Simulation summary

With PET-MAD-S 1.6 (machine-learned potential), we obtain for Cs2AgAuTe2 (space group P-6m2) a single-crystal elastic constant C44 of 12.45 GPa, a Poisson's ratio (Hill) of 0.268, a longitudinal wave speed cL in a polycrystal of 2.677 km/s, a speed of sound (shear waves, polycrystal) of 1.507 km/s and a θD from the mean sound velocity of 149.6 K.
Calculations on NiTi (space group P-3) (+0.5% uniaxial strain along [0001]) with HSE06 (remark: doubtful: the cell may not be fully relaxed) yield an electronic density of states near the Fermi level (within about 0.4 eV) of 0.686 states/eV per atom, a ΔE vs. the undeformed cell of 0.241 meV/atom and an axial stress under uniaxial loading (tensile positive) of 0.487 GPa.
Calculations on BAl4AsSb4 (space group Imm2) with mBJ yield a me* of 0.18 m_e.
Calculations on C4H5F3O3 (space group P-1) (at 6 GPa) with r2SCAN+D3(BJ) (remark: doubtful) yield a hole effective mass mh* harmonically averaged over directions of 2.192 m_e.
Calculations on NbMoSi2C4 (space group P3m1) (P3m1 order with 20% unlike pairs) with mBEEF yield a calculated E_gap of 0.0 eV.
With HSE06, we obtain for Sn2S2SeTe (space group Cm) a calculated minimum vertical band gap of 0.639 eV.
With PET-MAD-S 1.6 (machine-learned potential), we obtain for MgZrCd (space group P4/nmm) (remark: doubtful: it relaxed to a cell whose proportions differ from the given one's by over 8%) a VRH shear modulus G of 18.72 GPa, a VRH Young's modulus of 50.91 GPa, a single-crystal elastic constant C11 of 88.60 GPa, a single-crystal elastic constant C12 of 33.88 GPa, a single-crystal elastic constant C13 of 59.61 GPa and a single-crystal elastic constant C33 of 60.91 GPa.
With LC-ωPBE, we obtain for KNaSr2Cl6 (space group R3) (-2.4% biaxial strain in the (10-10) plane) a calculated E_gap of 12.0 eV.